Computed values

According to binary-encounter-Bethe (BEB) theory on Hartree-Fock orbitals with an ωB97M-V threshold, gaseous Ta(GeH3)Cl4 (name: tetrachloro(germyl)tantalum) (remark: not checked against measurements; Hartree-Fock's electronic state may differ from DFT's) has a peak electron-impact total ionization cross section (TICS) of 19.9 Å² and a position of the maximum in the electron ionisation cross-section of 70 eV. According to harmonic transition-state theory on rev-vdW-DF2, the surface reaction cyclo[C(CH2CH3)CH2CH2CH2CH2](ads) → cyclo[C(CH2CH3)CH2CH2CH2CH](ads) + H(ads) on NiSi(111) with mixed Ni/Si termination (remark: this method missed its lab check on barriers) has a lg(k_fwd/s⁻¹) at 200 °C of 0.4, a lg(k_fwd/s⁻¹) at 300 °C of 2.6, a lg(k_fwd/s⁻¹) at 400 °C of 4.1 and a log10 of the reverse rate constant in s⁻¹ at 300 °C, per site at unit coverages of -0.7. At the PBE0-D3(BJ) level, gaseous AsH2(SiMe3) shows a magnitude of the dipole moment of 1.49 D, an energy of the highest occupied molecular orbital of -6.94 eV, a calculated H-L gap of 6.55 eV, a zero point energy of 332.6 kJ mol⁻¹, a S°(298 K) of 404 J/(mol K) and a strongest IR band position (harmonic) of 862 cm^-1. According to r²SCAN ΔSCF, substitutional Si next to a C vacancy in carbon [Fd-3m, No. 227] (charge -2, atom: C with 3 C at 1.51 to 1.55 Å and 1 Si at 1.96 Å, 2.0 Å from the defect) (remark: such values missed their lab check) has an EB(C 1s) − EB(C 1s, perfect crystal) of -3.45 eV, an initial-state C 1s binding-energy shift with respect to the pristine crystal of -3.38 eV and a final-state contribution to the C 1s core-level shift relative to the perfect crystal of -0.07 eV. At the HSE06 hybrid DFT level, O_i near the a-HfO2/a-In3GaZn2O8 interface (1.8 Å into the amorphous In3GaZn2O8 from interface 1, bonded to 1 Hf + 1 O at charge +2, bonded to 1 Hf + 2 Zn at charge -2) (remark: one site in one model) shows a net spin magnetic moment in charge state 0 of 0.00 μ_B, a minimum bond length at the O atom (O–O bond), charge state 0 of 1.417 Å and an IAO partial charge on O (charge state 0) of -0.42 e. According to PBE0-D3(BJ)/SMD//B3LYP-D4, the reaction of H2O2 with Hf(OH)3(NH2) in water to give NH3 and Hf(OH)3(OOH) (1 M undissociated species in pure water, implicit solvent only) (remark: checked against only a few measurements) has a free energy of reaction ΔGr (T = 25 °C) of -73.4 kJ mol⁻¹. At the rev-vdW-DF2 level, the band of the antisymmetric Mo-O stretch of O bonded to three Mo (the lower in wavenumber of 2 such; 8 modes per cell) on Mo(110), with half a layer of O in threefold hollows (2×1) (in-plane cell area of 1.1 nm²) (remark: not checked against measurements) shows an absolute IR intensity A per cell (E-field perpendicular to the surface) of 3.7 km/mol. According to r²SCAN+rVV10//rev-vdW-DF2, CH3C(CH)C(CH2)CH3* → CH3C(CH)C(CH)CH3* + H* on Ru(10-11) (remark: the same calculation in rev-vdW-DF2 missed its lab check) has an activation energy from the adsorbed reactant of 0.31 eV. At the rev-vdW-DF2//r²SCAN+rVV10 level, the reaction [S]* + HfCpCl3 → Cl* + [S]Hf(C5H5)Cl2* (HfCpCl3 = trichloro(cyclopentadienyl)hafnium) at a full inhibitor layer of butanethiol (bound by BuSH → C4H9* + S* + ½ H2; 2.7 per nm²) on bare W(110) surface (A = 1.48 nm² per cell) (remark: not checked against measurements) shows an adsorbed-product state energy with respect to the isolated reactants of -0.24 eV. At the ωB97M-V//ωB97X-D3(BJ) level, gaseous SF5 (name: sulfur pentafluoride) (remark: not checked against measurements) shows a vertical ionisation energy (VIE) of 11.49 eV, a vertical electron affinity of 2.46 eV and a first VDE of the corresponding monoanion of 5.27 eV. At the ωB97M-V//ωB97X-D3(BJ) level, the gas-phase dissociation GaMe(OSiMe3)⁻ → GaMe + OSiMe3⁻ (remark: not checked against measurements) shows a ΔE of dissociation at 0 K of 1.74 eV. According to r²SCAN+rVV10, the removal of one surface atom as GeO(g) on initially bare Ge(100), with buckled dimers (p(2×2)), after adsorbing 12.5 O per nm² (1.28 nm² cell) (remark: not checked against measurements; a rebuilt layer, which a real surface needn't reach; an upper bound) has a lowest removal energy found among the sites, with any ligands supplied by the surface of 2.81 eV. At the HSE06 hybrid DFT level, Ga on Si's site next to interstitial C in diamond cubic Si [Fd-3m] (charge 0, spin 1/2, about C2v symmetry, nucleus: Ga with 1 C at 1.92 Å and 2 Si at 2.32 Å, part of the defect, 1.92 Å from the atom with the most spin) shows a net unpaired spin inside the atomic Voronoi polyhedron of -0.004 electrons, an atomic s spin population ρs (PAW sphere) of -0.007 electrons, an integrated p spin density inside the atomic PAW sphere of -0.015 electrons and a d contribution to the site's PAW-sphere spin magnetisation of 0.028 electrons. According to rev-vdW-DF2, CH3N(CH)CH3 adsorbed on Ir(111) has a net Bader charge of the adsorbate of -0.10 e, an adsorption-induced work function shift Δφ for a surface area of 1.03 nm² per adsorbate of -1.16 eV and a highest harmonic vibrational frequency of the adsorbate of 3035 cm^-1. At the DFT-LDA level, wurtzite AlN doped with 41.7% Sc on the cation sites (single-domain (0001) epitaxial film, -2% biaxial strain, alloy modeled by one Al28Sc20N48 SQS) (remark: not checked against measurements) shows an effective d33 of a film clamped by its substrate, along the film normal of 12.44 pm/V. At the r2SCAN meta-GGA level, an In atom (neighbours O at 2.09, 2.15, 2.16, 2.21, 2.24 and 2.42 Å; nearest metal Ga at 3.06 Å; 4.04 Å from the defect) at an O vacancy holding one H (charge 0; as H on metal; the missing O was bonded to 1 In and 2 Zn; nearest metals Zn at 1.3 Å, Zn at 2.1 Å, In at 2.1 Å, Ga at 3.1 Å and Zn at 3.7 Å) in amorphous InGaZnO4 of low density (5.53 g/cm³) (remark: a learned potential made the glass; it may ionize in a larger cell; this form is never the stable one in HSE06) shows a s contribution to the local spin moment in the PAW sphere of 0.006 electrons, a p component of the local spin magnetization in the PAW sphere of 0.001 electrons and a l = 2 spin population in the atom's PAW augmentation sphere of 0.000 electrons. At the r2SCAN meta-GGA level, polar orthorhombic (Pca21) ZrO2 with Ge on 6.25% of the cation sites ((111) film at +2% biaxial strain, one quasi-random Zr30Ge2O64 cell, single domain, axis 1 the long one and 3 along the polarization as counted from fluorite) (remark: not checked against measurements; the polar phase is strongly distorted) shows an elastic stiffness constant C11 of 198 GPa, an elastic stiffness constant C22 of 344 GPa, an elastic stiffness constant C33 of 357 GPa, an elastic stiffness constant C23 of 116 GPa, an elastic stiffness constant C13 of 46 GPa and an elastic stiffness constant C12 of 72 GPa. According to ωB97M-V//r²SCAN+rVV10, the reaction [C2F3O2]* + Ru(tmm)(CO)3 → [C2F3O2]Ru(tmm)(CO)2* + CO (Ru(tmm)(CO)3 = tricarbonyl(trimethylenemethane)ruthenium) at a full inhibitor layer of CF3COOH (bound by CF3COOH + NH2* → C2O2F3* + NH3; 3.4 per nm²), less one molecule per cell, on amorphous Si3N4 with 4.3 NH2 and 4.3 NH per nm² (1.16 nm² cell) (remark: not checked against measurements; its edge-sharing tetrahedra may be unusually reactive; one patch of a glass that a learned potential made; the slab has a lower form) has an adsorbed-product state energy with respect to the isolated reactants of 0.73 eV. At the r²SCAN+rVV10 level, the polar Pca2₁ phase of HfO2 with 3.12 cat.% Ca and compensating vacancies on 1.56% of O sites ((001) thin film, in-plane biaxial strain +2%, one Hf31CaO63 quasirandom supercell, homogeneous ferroelectric switching along the Pbcm path in which O²⁻ penetrates the cation planes) (remark: not checked against measurements) shows a polarization switching barrier of 167.5 meV per formula unit, an energy difference between the reversed and initial states at fixed dopant positions of 0.0 meV per formula unit and a ferroelectric polarization Ps along c, half of the total reversal 2P_s of 69.2 μC/cm2. According to r²SCAN+rVV10, an N atom (in C9H24HfN3; bonded to 2 C and Hf; one of 2 alike) of the adsorbed product of the step N-H* + Hf(NEtMe)4 → N-Hf(NEtMe)3* + HNEtMe on NH2-terminated α-cristobalite SiO2(101) (4.9 NH2/nm²) (adsorbed at an areal density of 0.61/nm²) (remark: one of several forms of this termination; the surface is metastable, as it has a lower form; the product may have lower forms) has a minimum N–C bond length of 1.44 Å, a distance from N to its farthest bonded C neighbor of 1.45 Å, a d(N–Hf) of 2.04 Å and a height z (z = 0 at the top heavy atom of the adsorbate-free surface) of 3.0 Å. According to a collision-limit estimate on ωB97M-V//PBE0-D3(BJ), the gas-phase reaction SiCl2(SMe2) → SiCl2 + Me2S (remark: not checked against measurements) has an upper bound on log10(k∞/s⁻¹) at 200 °C of 10.2, an upper bound on log10(k∞/s⁻¹) at 300 °C of 11.5 and an upper bound on log10(k∞/s⁻¹) at 400 °C of 12.4. According to optB88-vdW//PBE0-D3(BJ), the gas-phase reaction Ru(CO)5 → Ru(CO)4 + CO (remark: the same calculation in ωB97M-V missed its lab check) has a reaction enthalpy ΔrH at T = 298 K of 127.4 kJ mol⁻¹. At the r²SCAN+rVV10 level, a Cl atom (bonded to 2 Hf of the surface) of reacted Cl2 (split into Cl (on O) and Cl (on Hf)) on HfO2(-111) (monoclinic, clean surface) (adsorbed at an areal density of 0.76/nm²) (remark: other products may be lower) shows a shortest Cl(adsorbate)–Hf(surface) bond length of 2.55 Å, a distance from Cl to the farthest surface Hf atom bonded to it of 2.98 Å and a height z (z = 0 at the top heavy atom of the adsorbate-free surface) of 0.9 Å. According to harmonic transition-state theory on rev-vdW-DF2, the reaction AlCpI* → AlI* + (Cp)* on Al-terminated γ-TiAl(110) (remark: this method missed its lab check on barriers) has a lg(k_fwd/s⁻¹) at 200 °C of 8.5, a lg(k_fwd/s⁻¹) at 300 °C of 9.2, a lg(k_fwd/s⁻¹) at 400 °C of 9.7 and a log10 of the reverse rate constant in s⁻¹ at 300 °C, per site at unit coverages of 10.7. At the ωB97M(2)//PBE0-D3(BJ) level, the gas-phase reaction Ta(CH3)3Cl2 → Ta(CH3)2Cl2 + CH3 (remark: not checked against measurements) shows a reaction enthalpy ΔrH at T = 298 K of 254.0 kJ mol⁻¹. According to optB88-vdW//r²SCAN+rVV10, the reaction Mo(CO)6 → Mo(CO)5* + CO at a full inhibitor layer of ethanethiol (bound by EtSH + OH* → C2H5S* + H2O; 4.5 per nm²) on amorphous Al2O3 with 7.2 OH per nm² (1.11 nm² cell) (remark: not checked against measurements; from a constrained structure, not a true saddle; one patch of a glass that a learned potential made; the slab has a lower form) has an apparent activation energy relative to the separated reactants of 2.15 eV and an activation energy Ea referenced to the adsorbed state of 2.75 eV. According to r²SCAN+rVV10, Sc-doped rocksalt GaN with 41.7% of the cation sites substituted (no applied stress, one SQS realization with cell contents Ga28Sc20N48) has an a of 4.340 Å. According to HSE06 hybrid DFT, a Rh substitutional on Si in 4H-silicon carbide (Wyckoff site 2b, CN = 4 (C), d_avg = 1.89 Å, elemental reservoirs) (remark: a hybrid suits this metal reservoir poorly; not checked against measurements) has a defect formation energy at mid-gap of 4.34 eV, a defect charge state q (EF at midgap) of 1 e, a formation energy (charge +1, Fermi level at VBM) of 2.77 eV, a formation energy (charge 0, Fermi level at VBM) of 4.35 eV, a formation energy (charge -1, Fermi level at VBM) of 6.50 eV and a formation energy (charge -2, Fermi level at VBM) of 9.13 eV. According to r²SCAN+rVV10, EtSH/In0.5Ga0.5As(110) (clean surface) (molecular adsorbate, areal density 0.69 nm⁻²) (remark: the alloy is an ordered stand-in) has a surface deformation energy of 0.16 eV, a deformation energy of the adsorbate of 0.02 eV, an adsorbate-surface interaction energy E_int at the adsorbed geometry of -1.21 eV and an adsorption energy contribution from nonlocal vdW correlation of -0.26 eV. At the B3LYP-D4/C-PCM level, the second TS of Si-N bond scission by H3PO4 in aqueous solution (Si(OH)3-NH2 cluster model of silicon nitride) (4 further explicit waters, etchant at 1 mol/L, associative path; at this point: Si-N breaks) shows a Si–N_LG distance (LG: leaving group) of 2.659 Å and a magnitude of the imaginary vibrational frequency of 92 cm^-1. According to r²SCAN+rVV10, a free-standing brookite TiO2(001) slab with 6 cation layers (indices w.r.t. 9.2×5.4×5.1 Å cell, O swapped for 2 F on both sides, 1× per side per 50 Å²) (remark: not checked against measurements) has an avg. bond length of surface F (bound to 1 cation) of 1.79 Å, an average atoms-in-molecules (AIM) charge per surface F atom bonded to 1 cation of -0.65 e, a ⟨M–F⟩ bond length of 2-coordinated surface F atoms of 2.01 Å, an average net atomic charge (Bader) of surface fluorine with 2 cation neighbors of -0.73 e, a ⟨M–O⟩ bond length of 2-coordinated surface O atoms of 1.83 Å and an average net atomic charge (Bader) of surface oxygen with 2 cation neighbors of -1.07 e. At the r2SCAN meta-GGA level, N at an interstitial site in tantalum disilicide [P6_222, No. 180] (remark: not checked against measurements) shows an E_f − E_f,min for N sites, Ta-rich limit bounded by zero native defect formation energy of 0.31 eV, an E_f − E_f,min for N sites, Si-rich limit bounded by zero native defect formation energy of 0.92 eV and a formation energy above that of the most favorable N site, for chemical potentials at the middle of their allowed range of 0.00 eV.